{"compound": "RbY2AsTe2", "space_group": "P-3m1", "method": "HSE", "theoretical band gap [eV]": 0.85}
{"compound": "HgGaS2Cl", "space_group": "P2_1", "method": "r2SCAN+rVV10", "mass density [g/cm3]": 5.17, "energy of cohesion [eV atom⁻¹]": 2.97}
{"compound": "TiWO5", "space_group": "Pnma", "method": "r2SCANh", "heat of formation [eV atom⁻¹]": -2.69}
{"compound": "In2Ti3N4", "space_group": "P-3m1", "method": "DFT-LDA", "average volume per atom [Å³/atom]": 12.3}
{"compound": "LuHf2IrGeAs", "space_group": "Pmmn", "method": "r²SCAN", "heat of formation [eV atom⁻¹]": -1.08}
{"compound": "TiVB3", "space_group": "Pmma", "method": "r²SCAN", "mass density [g/cm3]": 5.02, "energy of cohesion [eV atom⁻¹]": 6.58, "N(E_F) [per eV per atom]": 0.189}
{"compound": "Zn6Ti13O32", "space_group": "P2/m", "method": "HSE", "average volume per atom [Å³/atom]": 10.9}
{"compound": "LaAl2N3", "space_group": "Cmc2_1", "system": "neutral V_N", "method": "r²SCAN", "total magnetic moment difference (cell with one vacancy minus perfect cell) [μB]": 0.35}
{"compound": "FePd2Au2", "space_group": "I4/mmm", "method": "r²SCAN", "average volume per atom [Å³/atom]": 15.6}
{"compound": "ThSnO2F2", "space_group": "P4mm", "method": "optB86b-vdW", "net magnetization [μB per atom]": 0.00}
{"compound": "Ba4Sr4Ca4H5F19", "space_group": "C2", "method": "HSE", "theoretical smallest direct band-gap energy E_g,dir [eV]": 5.96, "theoretical energy gap including spin-orbit interaction [eV]": 5.95, "mass density [g/cm3]": 4.40, "E_compound − E_competing phases [meV atom⁻¹]": 83}
{"compound": "CaCuBi", "space_group": "P6_3/mmc", "method": "r2SCAN+rVV10", "shear modulus G [GPa]": 34, "Young's modulus of elasticity [GPa]": 84}
{"compound": "CaNb2Ir2 (105) surface", "space_group": "I4/mmm", "method": "r²SCAN", "γ_surf [J/m²]": 1.79}
{"compound": "Mg3Pt5Be", "space_group": "P-62m", "system": "(10-10) surface", "method": "r²SCAN", "γ_surf [J/m²]": 1.52}
{"compound": "cristobalite-type BAsO4", "space_group": "I-4", "method": "r2SCAN+rVV10, averaged at 300 K", "mean hole effective mass m_h* [m_0]": 3.04}
{"compound": "CsBa2Ta3O10", "space_group": "P4/mmm", "method": "r2SCAN+rVV10", "average volume per atom [Å³/atom]": 15.4}